interstitial N at the Σ3 (112)[1-10] symmetric tilt grain boundary in CsCl-type NiAl, GB solute coverage = 1.24 atoms nm⁻² by RPBE (remark: not checked against measurements) -> segregation energy at the most favourable site relative to the corresponding bulk NiAl site, negative if bound -0.62 eV